Simulation summary

monoclinic Ho₃GaTe₂ (C2/m), temperature: 300
functional: Boltzmann equation in r²SCAN+rVV10
remark: without scattering by electrons; metallic, and in good metals electrons carry most of the heat; the lattice part leaves out scattering by electrons, so may be too high
isotropic average of the lattice thermal conductivity tensor at 300 K (Boltzmann transport, r2SCAN meta-GGA): 9.45 W m-1 K-1
lowest directional κ_L at 300 K (r2SCAN+vdW): 8.78 W m-1 K-1
lattice thermal conductivity anisotropy κ_max/κ_min at 300 K (dispersion-corrected r2SCAN): 1.17

orthorhombic MgZn₂Te₃ (Imm2), temperature: 300
functional: Boltzmann equation in r²SCAN
isotropic average of the lattice thermal conductivity tensor at 300 K (Boltzmann transport, r2SCAN meta-GGA): 13.54 W m-1 K-1
κ_lat along the lowest-conductivity axis (T = 300 K, BTE, r²SCAN): 13.09 W m-1 K-1
lattice thermal conductivity anisotropy ratio κ_max/κ_min at 300 K (BTE, r2SCAN): 1.10
mode-averaged phonon linewidth normalized by frequency at 300 K with the r2SCAN meta-GGA: 1.0 %
wave-like tunneling fraction of the lattice thermal conductivity at 300 K from the Boltzmann transport equation with r2SCAN: 0.57 %

orthorhombic AgMg₂GaTe₄ (Pmn2₁), temperature: 300
functional: Boltzmann equation in r²SCAN+rVV10
isotropic average of the lattice thermal conductivity tensor at 300 K (Boltzmann transport, r2SCAN meta-GGA): 1.99 W m-1 K-1
lowest directional κ_L at 300 K (r2SCAN+vdW): 1.84 W m-1 K-1
lattice thermal conductivity anisotropy κ_max/κ_min at 300 K (dispersion-corrected r2SCAN): 1.18
mean phonon Γ/ω (r2SCAN+vdW, 300 K): 1.7 %
wave-like tunneling fraction of the lattice thermal conductivity at 300 K from the Boltzmann transport equation with r2SCAN: 4.22 %

hexagonal BaNiO₃ (P6₃cm), temperature: 300, grain: 20
functional: Boltzmann equation in r²SCAN
isotropic average of the lattice thermal conductivity tensor at 300 K (Boltzmann transport, r2SCAN meta-GGA): 14.87 W m-1 K-1
κ_lat along the lowest-conductivity axis (T = 300 K, BTE, r²SCAN): 2.63 W m-1 K-1
lattice thermal conductivity anisotropy ratio κ_max/κ_min at 300 K (BTE, r2SCAN): 14.95
average phonon broadening relative to mode frequency at 300 K from the BTE with the r2SCAN functional: 1.48 %
wave-like tunneling fraction of the lattice thermal conductivity at 300 K from the Boltzmann transport equation with r2SCAN: 5.89 %
r²SCAN κ_l,avg at T = 300 K and grain size d = 20 nm: 8.04 W m-1 K-1

SiTe (R-3m), temperature: 300
functional: Boltzmann equation in r²SCAN+rVV10
remark: without scattering by electrons; metallic, and in good metals electrons carry most of the heat; the lattice part leaves out scattering by electrons, so may be too high
isotropic average of the lattice thermal conductivity tensor at 300 K (Boltzmann transport, r2SCAN meta-GGA): 4.05 W m-1 K-1
κ_lat along the lowest-conductivity axis (T = 300 K, BTE, r²SCAN): 1.05 W m-1 K-1
lattice thermal conductivity anisotropy κ_max/κ_min at 300 K (dispersion-corrected r2SCAN): 5.3

trigonal Cr₂UO₆ (P3̄1m), temperature: 300, grain: 20
functional: Boltzmann equation in r²SCAN
remark: without scattering by spins
isotropic average of the lattice thermal conductivity tensor at 300 K (Boltzmann transport, r2SCAN meta-GGA): 23.49 W m-1 K-1
κ_lat along the lowest-conductivity axis (T = 300 K, BTE, r²SCAN): 22.93 W m-1 K-1
lattice thermal conductivity anisotropy ratio κ_max/κ_min at 300 K (BTE, r2SCAN): 1.07
orientationally averaged lattice thermal conductivity κ_lat for 20 nm grains at 300 K from the Boltzmann transport equation with r2SCAN: 6.65 W m-1 K-1

triclinic Cu₂ZnSiTeSe₃ (P1), temperature: 300
functional: Boltzmann equation in r²SCAN+rVV10
isotropic average of the lattice thermal conductivity tensor at 300 K (Boltzmann transport, r2SCAN meta-GGA): 5.09 W m-1 K-1
κ_lat along the lowest-conductivity axis (T = 300 K, BTE, r²SCAN): 4.94 W m-1 K-1
lattice thermal conductivity anisotropy ratio κ_max/κ_min at 300 K (BTE, r2SCAN): 1.06
average phonon broadening relative to mode frequency at 300 K from the BTE with the r2SCAN functional: 2.15 %
wave-like tunneling fraction of the lattice thermal conductivity at 300 K from the Boltzmann transport equation with r2SCAN: 2.09 %

orthorhombic Mo₂TeSe₃ (Pbcm), temperature: 300
functional: Boltzmann equation in r²SCAN+rVV10
isotropic average of the lattice thermal conductivity tensor at 300 K (Boltzmann transport, r2SCAN meta-GGA): 21.47 W m-1 K-1
κ_lat along the lowest-conductivity axis (T = 300 K, BTE, r²SCAN): 2.05 W m-1 K-1
lattice thermal conductivity anisotropy ratio κ_max/κ_min at 300 K (BTE, r2SCAN): 15.98
average phonon broadening relative to mode frequency at 300 K from the BTE with the r2SCAN functional: 0.34 %
wave-like tunneling fraction of the lattice thermal conductivity at 300 K from the Boltzmann transport equation with r2SCAN: 0.36 %

monoclinic Mg₂HgZn₂Se₅ (C2), temperature: 300
functional: Boltzmann equation in r²SCAN+rVV10
isotropic average of the lattice thermal conductivity tensor at 300 K (Boltzmann transport, r2SCAN meta-GGA): 2.27 W m-1 K-1
κ_lat along the lowest-conductivity axis (T = 300 K, BTE, r²SCAN): 2.20 W m-1 K-1
lattice thermal conductivity anisotropy ratio κ_max/κ_min at 300 K (BTE, r2SCAN): 1.08
average phonon broadening relative to mode frequency at 300 K from the BTE with the r2SCAN functional: 1.87 %
wave-like tunneling fraction of the lattice thermal conductivity at 300 K from the Boltzmann transport equation with r2SCAN: 4.87 %

Cu2CdSiSe4 (I-42m), temperature: 300
functional: Boltzmann equation in r²SCAN
isotropic average of the lattice thermal conductivity tensor at 300 K (Boltzmann transport, r2SCAN meta-GGA): 3.37 W m-1 K-1
κ_lat along the lowest-conductivity axis (T = 300 K, BTE, r²SCAN): 3.07 W m-1 K-1
lattice thermal conductivity anisotropy ratio κ_max/κ_min at 300 K (BTE, r2SCAN): 1.15
average phonon broadening relative to mode frequency at 300 K from the BTE with the r2SCAN functional: 3.70 %
wave-like tunneling fraction of the lattice thermal conductivity at 300 K from the Boltzmann transport equation with r2SCAN: 3.42 %

monoclinic Cu₂CdGeTeS₃ (C2), temperature: 300
functional: Boltzmann equation in r²SCAN
isotropic average of the lattice thermal conductivity tensor at 300 K (Boltzmann transport, r2SCAN meta-GGA): 2.67 W m-1 K-1
κ_lat along the lowest-conductivity axis (T = 300 K, BTE, r²SCAN): 2.53 W m-1 K-1
lattice thermal conductivity anisotropy ratio κ_max/κ_min at 300 K (BTE, r2SCAN): 1.11
mode-averaged phonon linewidth normalized by frequency at 300 K with the r2SCAN meta-GGA: 2.7 %
r2SCAN coherence fraction κ_C/(κ_P + κ_C) at 300 K: 5.24 %

hexagonal AcN (P6₃mc), temperature: 300, grain: 2
functional: Boltzmann equation in r²SCAN+rVV10
isotropic average of the lattice thermal conductivity tensor at 300 K (Boltzmann transport, r2SCAN meta-GGA): 22.19 W m-1 K-1
κ_lat along the lowest-conductivity axis (T = 300 K, BTE, r²SCAN): 19.93 W m-1 K-1
lattice thermal conductivity anisotropy ratio κ_max/κ_min at 300 K (BTE, r2SCAN): 1.34
average phonon broadening relative to mode frequency at 300 K from the BTE with the r2SCAN functional: 0.89 %
wave-like tunneling fraction of the lattice thermal conductivity at 300 K from the Boltzmann transport equation with r2SCAN: 0.26 %
orientationally averaged lattice thermal conductivity κ_lat for 2 nm grains at 300 K from the Boltzmann transport equation with r2SCAN: 1.39 W m-1 K-1

trigonal Fe₂Al₄O₉ (P3̄c1), temperature: 300
functional: Boltzmann equation in r²SCAN
remark: without scattering by spins
isotropic average of the lattice thermal conductivity tensor at 300 K (Boltzmann transport, r2SCAN meta-GGA): 13.70 W m-1 K-1
κ_lat along the lowest-conductivity axis (T = 300 K, BTE, r²SCAN): 13.11 W m-1 K-1
lattice thermal conductivity anisotropy ratio κ_max/κ_min at 300 K (BTE, r2SCAN): 1.13

tetragonal CuCd₂AlTe₄ (I4̄2m), temperature: 300, grain: 50
functional: Boltzmann equation in r²SCAN+rVV10
isotropic average of the lattice thermal conductivity tensor at 300 K (Boltzmann transport, r2SCAN meta-GGA): 4.30 W m-1 K-1
κ_lat along the lowest-conductivity axis (T = 300 K, BTE, r²SCAN): 3.68 W m-1 K-1
lattice thermal conductivity anisotropy ratio κ_max/κ_min at 300 K (BTE, r2SCAN): 1.26
average phonon broadening relative to mode frequency at 300 K from the BTE with the r2SCAN functional: 1.70 %
wave-like tunneling fraction of the lattice thermal conductivity at 300 K from the Boltzmann transport equation with r2SCAN: 2.05 %
mean phonon thermal conductivity κ_ph at 300 K and 50 nm grain size calculated using r2SCAN with van der Waals corrections: 1.8 W m-1 K-1

orthorhombic MgHg₂Te₃ (Imm2), temperature: 300
functional: Boltzmann equation in r²SCAN+rVV10
isotropic average of the lattice thermal conductivity tensor at 300 K (Boltzmann transport, r2SCAN meta-GGA): 0.58 W m-1 K-1
κ_lat along the lowest-conductivity axis (T = 300 K, BTE, r²SCAN): 0.44 W m-1 K-1
lattice thermal conductivity anisotropy ratio κ_max/κ_min at 300 K (BTE, r2SCAN): 1.59
average phonon broadening relative to mode frequency at 300 K from the BTE with the r2SCAN functional: 7.79 %
wave-like tunneling fraction of the lattice thermal conductivity at 300 K from the Boltzmann transport equation with r2SCAN: 15.14 %

monoclinic Ge₂Te₃ (C2), temperature: 300
functional: Boltzmann equation in r²SCAN+rVV10
isotropic average of the lattice thermal conductivity tensor at 300 K (Boltzmann transport, r2SCAN meta-GGA): 0.56 W m-1 K-1
κ_lat along the lowest-conductivity axis (T = 300 K, BTE, r²SCAN): 0.41 W m-1 K-1
lattice thermal conductivity anisotropy ratio κ_max/κ_min at 300 K (BTE, r2SCAN): 1.60
mean phonon Γ/ω (r2SCAN+vdW, 300 K): 2.3 %
relative coherence contribution to the lattice thermal conductivity at 300 K (dispersion-corrected r2SCAN): 10.25 %

orthorhombic MgBe₂Se₃ (Cmc2₁), temperature: 300, grain: 20
functional: Boltzmann equation in r²SCAN
isotropic average of the lattice thermal conductivity tensor at 300 K (Boltzmann transport, r2SCAN meta-GGA): 20.24 W m-1 K-1
κ_lat along the lowest-conductivity axis (T = 300 K, BTE, r²SCAN): 18.48 W m-1 K-1
lattice thermal conductivity anisotropy ratio κ_max/κ_min at 300 K (BTE, r2SCAN): 1.15
average phonon broadening relative to mode frequency at 300 K from the BTE with the r2SCAN functional: 0.60 %
wave-like tunneling fraction of the lattice thermal conductivity at 300 K from the Boltzmann transport equation with r2SCAN: 0.65 %
r²SCAN κ_l,avg at T = 300 K and grain size d = 20 nm: 4.11 W m-1 K-1

monoclinic Rb₂InGe₄As₇ (Cm)
functional: Boltzmann equation in r²SCAN
remark: without scattering by electrons
isotropic average of the lattice thermal conductivity tensor at 300 K (Boltzmann transport, r2SCAN meta-GGA): 1.32 W m-1 K-1

orthorhombic MgCdO₂ (Pna2₁), temperature: 300
functional: Boltzmann equation in r²SCAN
isotropic average of the lattice thermal conductivity tensor at 300 K (Boltzmann transport, r2SCAN meta-GGA): 10.97 W m-1 K-1
κ_lat along the lowest-conductivity axis (T = 300 K, BTE, r²SCAN): 10.24 W m-1 K-1
lattice thermal conductivity anisotropy ratio κ_max/κ_min at 300 K (BTE, r2SCAN): 1.21
average phonon broadening relative to mode frequency at 300 K from the BTE with the r2SCAN functional: 1.01 %
wave-like tunneling fraction of the lattice thermal conductivity at 300 K from the Boltzmann transport equation with r2SCAN: 1.56 %

Sc2OSe2 (P21/c), temperature: 300
functional: Boltzmann equation in r²SCAN
isotropic average of the lattice thermal conductivity tensor at 300 K (Boltzmann transport, r2SCAN meta-GGA): 3.35 W m-1 K-1
κ_lat along the lowest-conductivity axis (T = 300 K, BTE, r²SCAN): 3.05 W m-1 K-1
lattice thermal conductivity anisotropy ratio κ_max/κ_min at 300 K (BTE, r2SCAN): 1.20
mode-averaged phonon linewidth normalized by frequency at 300 K with the r2SCAN meta-GGA: 1.8 %
r2SCAN coherence fraction κ_C/(κ_P + κ_C) at 300 K: 9.24 %

Ag2MgGeTe4 (I-4), temperature: 300
functional: Boltzmann equation in r²SCAN
isotropic average of the lattice thermal conductivity tensor at 300 K (Boltzmann transport, r2SCAN meta-GGA): 1.05 W m-1 K-1
κ_lat along the lowest-conductivity axis (T = 300 K, BTE, r²SCAN): 1.03 W m-1 K-1
lattice thermal conductivity anisotropy ratio κ_max/κ_min at 300 K (BTE, r2SCAN): 1.08
average phonon broadening relative to mode frequency at 300 K from the BTE with the r2SCAN functional: 4.01 %
wave-like tunneling fraction of the lattice thermal conductivity at 300 K from the Boltzmann transport equation with r2SCAN: 7.49 %

tetragonal AgCuZnSiTe₄ (I4̄), temperature: 300
functional: Boltzmann equation in r²SCAN+rVV10
isotropic average of the lattice thermal conductivity tensor at 300 K (Boltzmann transport, r2SCAN meta-GGA): 3.36 W m-1 K-1
κ_lat along the lowest-conductivity axis (T = 300 K, BTE, r²SCAN): 3.01 W m-1 K-1
lattice thermal conductivity anisotropy ratio κ_max/κ_min at 300 K (BTE, r2SCAN): 1.17
mean phonon Γ/ω (r2SCAN+vdW, 300 K): 1.8 %

tetragonal CdZn₄Se₅ (I4̄), temperature: 300
functional: Boltzmann equation in r²SCAN+rVV10
isotropic average of the lattice thermal conductivity tensor at 300 K (Boltzmann transport, r2SCAN meta-GGA): 8.32 W m-1 K-1
κ_lat along the lowest-conductivity axis (T = 300 K, BTE, r²SCAN): 7.95 W m-1 K-1
lattice thermal conductivity anisotropy ratio κ_max/κ_min at 300 K (BTE, r2SCAN): 1.07
average phonon broadening relative to mode frequency at 300 K from the BTE with the r2SCAN functional: 1.36 %
wave-like tunneling fraction of the lattice thermal conductivity at 300 K from the Boltzmann transport equation with r2SCAN: 1.94 %

orthorhombic ZnSnN2 (Pna21)
functional: Boltzmann equation in r²SCAN
isotropic average of the lattice thermal conductivity tensor at 300 K (Boltzmann transport, r2SCAN meta-GGA): 45.38 W m-1 K-1
κ_lat along the lowest-conductivity axis (T = 300 K, BTE, r²SCAN): 44.19 W m-1 K-1
lattice thermal conductivity anisotropy ratio κ_max/κ_min at 300 K (BTE, r2SCAN): 1.06
average phonon broadening relative to mode frequency at 300 K from the BTE with the r2SCAN functional: 0.41 %
wave-like tunneling fraction of the lattice thermal conductivity at 300 K from the Boltzmann transport equation with r2SCAN: 0.49 %